DFT results

| compound | system | theory | remark | result |
|---|---|---|---|---|
| β-Si₃N₄(0001) with 6.0 × 10¹⁴ cm⁻² OH and 6.0 × 10¹⁴ cm⁻² NH | reaction O-[C3H9Si]* + HfCl4 → O-HfCl3* + [C3H9Si]Cl at a full inhibitor layer of (dimethylamino)trimethylsilane (bound by SiMe3(NMe2) + H* → SiC3H9* + C2H7N; 2.0 per nm²), less one molecule per cell,, 1.50 nm² cell, gas at 10 Pa | transition-state theory on ωB97M-V//r2SCAN+rVV10 | not checked against measurements; the slab has a lower form; with estimated vibrations | log10 of the net rate per site in s⁻¹, ignoring competing reactions (150 °C) -25.6; log10 of the net rate per site in s⁻¹, ignoring competing reactions (250 °C) -18.2; log10 of the net rate per site in s⁻¹, ignoring competing reactions (350 °C) -13.2 |
| clean (110) surface of molybdenum | reaction MoO2Cl2 → MoO2Cl* + Cl* at a full inhibitor layer of hexamethyldisilazane (bound by SiMe3(NHSiMe3) → SiC3H10N* + SiC3H9*; 1.3 per nm²), 1.54 nm² cell, gas at 10 Pa | transition-state theory on r2SCAN+rVV10 | not checked against measurements; an unconfirmed saddle; the adsorbed precursor is ionized, so this holds only at about one per cell; the inhibitors move aside, over an unknown barrier; with estimated vibrations | log10 of the net rate per site in s⁻¹, ignoring competing reactions (250 °C) 4.2; log10 of the net rate per site in s⁻¹, ignoring competing reactions (400 °C) 4.2; log10 of the net rate per site in s⁻¹, ignoring competing reactions (550 °C) 4.1 |
| amorphous SiO₂ with 4.1 OH per 100 Å² of surface | reaction O-H* + TiCl4 → O-TiCl3* + HCl at a full inhibitor layer of acetic acid (bound by AcOH + OH* → C2H3O2* + H2O; 3.4 per nm²), 1.45 nm² cell, gas at 10 Pa | transition-state theory on ωB97M-V//r2SCAN+rVV10 | not checked against measurements; one patch of a glass that a learned potential made; the slab has a lower form; with estimated vibrations | log10 of the net rate per site in s⁻¹, ignoring competing reactions (150 °C) -6.8; log10 of the net rate per site in s⁻¹, ignoring competing reactions (250 °C) -5.7; log10 of the net rate per site in s⁻¹, ignoring competing reactions (350 °C) -4.8 |
| amorphous MoO₃ with an OH density of 4.1 nm⁻², as a model of native Mo oxide | reaction OH* + AcOH → OAc* + H2O (AcOH = acetic acid), 1.46 nm² cell, gas at 10 Pa | transition-state theory on optB88-vdW//r2SCAN+rVV10 | r2SCAN+rVV10 missed its lab check on sticking probabilities; a lower path may exist; one patch of a glass that a learned potential made | log10 of the net rate per site in s⁻¹, ignoring competing reactions (150 °C) 3.5; log10 of the net rate per site in s⁻¹, ignoring competing reactions (250 °C) 3.2; log10 of the net rate per site in s⁻¹, ignoring competing reactions (350 °C) 2.7; log10 of the net rate per site in s⁻¹, ignoring competing reactions (450 °C) 2.2 |
| amorphous Al2O3 with 7.2 OH per nm² | reaction O-H* + MoO2Cl2 → O-MoO2Cl* + HCl at a full inhibitor layer of isopropanol (bound by iPrOH + OH* → C3H7O* + H2O; 3.6 per nm²), less one molecule per cell,, 1.11 nm² cell, gas at 10 Pa | transition-state theory on rev-vdW-DF2//r2SCAN+rVV10 | not checked against measurements; one patch of a glass that a learned potential made; the slab has a lower form; with estimated vibrations | log10 of the net rate per site in s⁻¹, ignoring competing reactions (250 °C) -0.7; log10 of the net rate per site in s⁻¹, ignoring competing reactions (400 °C) -0.8; log10 of the net rate per site in s⁻¹, ignoring competing reactions (550 °C) -0.8 |
| clean (111) surface of platinum | reaction Hf(MeCp)2Me2 → Hf(MeCp)Me2* + MeCp* (Hf(MeCp)2Me2 = dimethylbis(methylcyclopentadienyl)hafnium), 1.07 nm² cell, gas at 10 Pa | transition-state theory on optB88-vdW//r2SCAN+rVV10 | r2SCAN+rVV10 missed its lab check on sticking probabilities; a higher saddle may lie on the way; a lower, reacted state exists; crowded by its periodic images; its electronic state is in doubt; the saddle may be that of another motion | log10 of the net rate per site in s⁻¹, ignoring competing reactions (150 °C) 4.1; log10 of the net rate per site in s⁻¹, ignoring competing reactions (250 °C) 4.1; log10 of the net rate per site in s⁻¹, ignoring competing reactions (350 °C) 4.0; log10 of the net rate per site in s⁻¹, ignoring competing reactions (450 °C) 4.0 |
| hydroxylated monoclinic ZrO₂ (1̄11) surface with a bridging OH density of 4.5 nm⁻² | reaction [C4H8O]H* + MoO2Cl2 → [C4H8O]MoO2Cl* + HCl at a full inhibitor layer of butanal (bound by butanal + H* → C4H9O*; 3.0 per nm²), 1.33 nm² cell, gas at 10 Pa | transition-state theory on optB88-vdW//r2SCAN+rVV10 | not checked against measurements; with estimated vibrations | log10 of the net rate per site in s⁻¹, ignoring competing reactions (250 °C) 4.2; log10 of the net rate per site in s⁻¹, ignoring competing reactions (400 °C) 4.2; log10 of the net rate per site in s⁻¹, ignoring competing reactions (550 °C) 4.1 |
| amorphous Ta₂O₅ with 4.7 OH per 100 Å² of surface | reaction Ru(acac)3 → Ru(acac)2* + acac* (Ru(acac)3 = tris(acetylacetonato)ruthenium), 1.27 nm² cell, gas at 10 Pa | transition-state theory on rev-vdW-DF2//r2SCAN+rVV10 | this method missed its lab check on sticking probabilities; a lower path may exist; crowded by its periodic images; one patch of a glass that a learned potential made; other bonds change too; the product can fall back, so it assumes a further step that takes 1 s; the saddle may be that of another motion; the slab has a lower form; with estimated vibrations | log10 of the net rate per site in s⁻¹, ignoring competing reactions (150 °C) -22.1; log10 of the net rate per site in s⁻¹, ignoring competing reactions (250 °C) -20.2; log10 of the net rate per site in s⁻¹, ignoring competing reactions (350 °C) -19.7; log10 of the net rate per site in s⁻¹, ignoring competing reactions (450 °C) -19.4 |
| amorphous Si₂N₂O (1.7 NH₂/nm², 3.4 OH/nm², 3.4 NH/nm²) | reaction Ru(tmm)(CO)3 → Ru(tmm)(CO)2* + CO (Ru(tmm)(CO)3 = tricarbonyl(trimethylenemethane)ruthenium) at a full inhibitor layer of (dimethylamino)trimethylsilane (bound by SiMe3(NMe2) + H* → SiC3H9* + C2H7N; 2.5 per nm²), 1.18 nm² cell, gas at 10 Pa | transition-state theory on r2SCAN+rVV10 | not checked against measurements; a spectator ligand has slipped on or left its metal; from a constrained structure, not a true saddle; its edge-sharing tetrahedra may be unusually reactive; one patch of a glass that a learned potential made; the slab has a lower form; with estimated vibrations | log10 of the net rate per site in s⁻¹, ignoring competing reactions (150 °C) -28.4; log10 of the net rate per site in s⁻¹, ignoring competing reactions (250 °C) -23.0; log10 of the net rate per site in s⁻¹, ignoring competing reactions (350 °C) -19.3 |
| bare Cu(111) | reaction HfCp(NMe2)3 → Hf(C5H5)(NMe2)2* + NMe2* (HfCp(NMe2)3 = (cyclopentadienyl)tris(dimethylamido)hafnium) at a full inhibitor layer of 1-octanethiol (bound by OctSH → C8H17S* + ½ H2; 6.1 per nm²), less one molecule per cell,, 1.48 nm² cell, gas at 10 Pa | transition-state theory on rev-vdW-DF2//r2SCAN+rVV10 | not checked against measurements; a lower path may exist; a surface atom is drawn up, over an unknown barrier; an inhibitor lifts off the surface, over an unknown barrier; from a constrained structure, not a true saddle; includes a rearrangement of the surface; the final products' energy is unknown; the inhibitors move aside, over an unknown barrier; with estimated vibrations | log10 of the net rate per site in s⁻¹, ignoring competing reactions (150 °C) -85.5; log10 of the net rate per site in s⁻¹, ignoring competing reactions (250 °C) -70.2; log10 of the net rate per site in s⁻¹, ignoring competing reactions (350 °C) -59.8 |
| clean TiN(100) surface | reaction [CHO2]* + Ru(tmm)(CO)3 → [CHO2]Ru(tmm)(CO)2* + CO (Ru(tmm)(CO)3 = tricarbonyl(trimethylenemethane)ruthenium) at a full inhibitor layer of HCOOH (bound by HCOOH → CHO2* + ½ H2; 5.6 per nm²), less one molecule per cell,, 1.78 nm² cell, gas at 10 Pa | transition-state theory on optB88-vdW//r2SCAN+rVV10 | not checked against measurements; with estimated vibrations | log10 of the net rate per site in s⁻¹, ignoring competing reactions (150 °C) -12.1; log10 of the net rate per site in s⁻¹, ignoring competing reactions (250 °C) -10.1; log10 of the net rate per site in s⁻¹, ignoring competing reactions (350 °C) -8.8 |
| clean (110) surface of tungsten | reaction [C6H13S]* + HfCp(NMe2)3 → NMe2* + [C6H13S]Hf(C5H5)(NMe2)2 (HfCp(NMe2)3 = (cyclopentadienyl)tris(dimethylamido)hafnium) at a full inhibitor layer of hexanethiol (bound by HexSH → C6H13S* + ½ H2; 6.1 per nm²), less one molecule per cell,, 1.48 nm² cell, gas at 10 Pa | transition-state theory on optB88-vdW//r2SCAN+rVV10 | not checked against measurements; from a constrained structure, not a true saddle; the final products' energy is unknown; the reference layer relaxed to a lower form; with estimated vibrations | log10 of the net rate per site in s⁻¹, ignoring competing reactions (150 °C) -86.5; log10 of the net rate per site in s⁻¹, ignoring competing reactions (250 °C) -71.4; log10 of the net rate per site in s⁻¹, ignoring competing reactions (350 °C) -61.0 |